First-principles data

According to r2SCAN+rVV10, WSe<sub>2</sub> [P6<sub>3</sub>/mmc] (2H polytype, in shear on (10-10) along [-12-10], other stresses relaxed) has a bond distance r_W–Se (bond with the largest elongation, shear strain 17.5%) of 2.598 angstrom, a bond distance r_W–Se (bond with the largest elongation, shear strain 21%) of 2.608 angstrom and a bond distance r_W–Se (bond with the largest elongation, shear strain 24.5%) of 2.616 angstrom.